[rev-vdW-DF2] cleavage of iodine from surface-bound SiI₂CH₃, with SiICH₃ and I both staying adsorbed, on NbSi₂(101̄2) terminated by silicon (remark: not checked against measurements): surface reaction energy ΔE, each adsorbate in its own cell = -0.53 eV
[r2SCAN+rVV10] amorphous Al₂O₃ with 7.2×10¹⁴ OH/cm², reaction O-H* + MoOCl4 → O-MoOCl3* + HCl at a full inhibitor layer of bis(dimethylamino)dimethylsilane (bound by SiMe2(NMe2)2 + H* → SiC4H12N* + C2H7N; 1.8 per nm²), 1.11 nm² surface unit cell (remark: not checked against measurements; one patch of a glass that a learned potential made; the slab has a lower form): ΔE_rxn (separated reactants → separated products) = -0.34 eV
[optB88-vdW//rev-vdW-DF2] CF₃CO(ads) → CF₂CO(ads) + F(ads) on the Rh(211) surface (remark: not checked against measurements): surface reaction energy ΔE, each adsorbate in its own cell = -0.69 eV
[HSE06-D3(BJ)//r2SCAN+rVV10] wz-CoO(0001) with 5.7 bridging OH nm⁻², as a model of the native oxide on cobalt, reaction MoCl5 → MoCl4* + Cl* at a full inhibitor layer of acetylacetone (enol) (bound by Hacac + OH* → C5H7O2* + H2O; 2.8 per nm²), 1.40 nm² surface unit cell (remark: not checked against measurements; its electronic state is in doubt; other bonds change too): reaction energy from the separated reactants to the adsorbed products = -2.44 eV
[optB88-vdW//rev-vdW-DF2] AlBrI₃* ⟶ AlBrI₂* + I* at the Al-terminated (110) facet of γ-phase TiAl (remark: this method puts whole depositions too far uphill): surface reaction energy ΔE, each adsorbate in its own cell = -0.68 eV
[rev-vdW-DF2//r2SCAN+rVV10] amorphous TiO₂ with 4.1×10¹⁴ OH/cm², reaction C6H6N* + H2O → aniline + OH* at a full inhibitor layer of aniline (bound by aniline + OH* → C6H6N* + H2O; 2.7 per nm²), 1.46 nm² surface unit cell (remark: r2SCAN+rVV10 missed its lab check on layers' densities and losses; one patch of a glass that a learned potential made): reaction energy from the separated reactants to the adsorbed products = -0.94 eV, ΔE_rxn (separated reactants → separated products) = -0.18 eV, reaction energy for desorption of the gaseous product = 0.76 eV
[RPBE//rev-vdW-DF2] C₂H₄(ads) → CH₂CH(ads) + H(ads) on the Co(0001) surface (remark: not checked against measurements): surface reaction energy ΔE, each adsorbate in its own cell = 0.15 eV
[r2SCAN+rVV10] amorphous SiO₂ with 4.1×10¹⁴ OH/cm², reaction O-H* + Hf(NMe2)4 → O-Hf(NMe2)3* + HNMe2 (Hf(NMe2)4 = tetrakis(dimethylamido)hafnium) at a full inhibitor layer of butyl(dimethylamino)dimethylsilane (bound by SiMe2(nBu)(NMe2) + H* → SiC6H15* + C2H7N; 2.1 per nm²), less one molecule per cell,, 1.45 nm² surface unit cell (remark: not checked against measurements; one patch of a glass that a learned potential made; the slab has a lower form): reaction energy from the separated reactants to the adsorbed products = -2.12 eV, ΔE_rxn (separated reactants → separated products) = -1.60 eV
[rev-vdW-DF2//r2SCAN+rVV10] Cu(111) + 1.1 H nm⁻² (terrace), etch step *Cu + *H → CuH(g) (the Cu is an adatom, and takes H from the terrace), surface unit cell of 0.88 nm² (remark: not checked against measurements; the product is barely a minimum): ΔEr for forming the adsorbed products, before they desorb = 0.23 eV, desorption energy of the gaseous reaction product = 2.09 eV
[optB88-vdW//rev-vdW-DF2] cleavage of chlorine from surface-bound AlCl₂F, with AlClF and Cl both staying adsorbed, on Al₃Ta(110) terminated by aluminum (remark: this method puts whole depositions too far uphill): surface reaction energy ΔE, each adsorbate in its own cell = 0.59 eV
[rev-vdW-DF2] the reaction CNC(CH2)NC* → CH2CNC* + CN* on Ru(0001) precovered with 7.9 CH per nm², 1.02 nm² cell (remark: not checked against measurements; the layer rearranges into a lower form than its reference; the layer has a lower arrangement that the search missed): surface reaction energy ΔE, each adsorbate in its own cell = 0.19 eV
[rev-vdW-DF2] the reaction SiH2Cl* → SiHCl* + H* on Ir(111) (remark: not checked against measurements): surface reaction energy ΔE, each adsorbate in its own cell = -0.94 eV
[HSE06-D3(BJ)//r2SCAN+rVV10] native oxide of tungsten, modeled as amorphous WO₃ with 4.1 OH per nm², reaction Ru(tmm)(CO)3 → Ru(tmm)(CO)2* + CO (Ru(tmm)(CO)3 = tricarbonyl(trimethylenemethane)ruthenium) at a full inhibitor layer of butylphosphonic acid (bound by BuPO3H2 + OH* → PC4H10O3* + H2O; 1.4 per nm²), less one molecule per cell,, 1.46 nm² surface unit cell (remark: not checked against measurements; one patch of a glass that a learned potential made): reaction energy from the separated reactants to the adsorbed products = 0.48 eV, ΔE_rxn (separated reactants → separated products) = 0.78 eV
[optB88-vdW//rev-vdW-DF2] reaction chd* → cyclo[CH2CHCHCHCHCH]* + H* on Si-terminated TiSi(210) (axes b < c < a), chd: 1,3-cyclohexadiene (remark: not checked against measurements): surface reaction energy ΔE, each adsorbate in its own cell = 0.39 eV
[r2SCAN+rVV10//rev-vdW-DF2] reaction Al(acac)(CH3)* → Al(acac)* + CH3* on Al/Sc-terminated Al3Sc(111), acac: acetylacetonate (remark: this method puts whole depositions too far uphill): surface reaction energy ΔE, each adsorbate in its own cell = 0.47 eV
[optB88-vdW//rev-vdW-DF2] reaction Al(EtCp)(CH3)* → Al(CH3)* + (EtCp)* on Al/Co-terminated CoAl(110) (remark: this method puts whole depositions too far uphill): surface reaction energy ΔE, each adsorbate in its own cell = -0.04 eV